First-principles data

Within r²SCAN, MgZnO<sub>2</sub> (space group #123) (remark: doubtful: it includes the strain energy of another functional's geometry) is found to have an energy of mixing from MgO and ZnO in the Fm-3m structure of -5.491 meV/atom.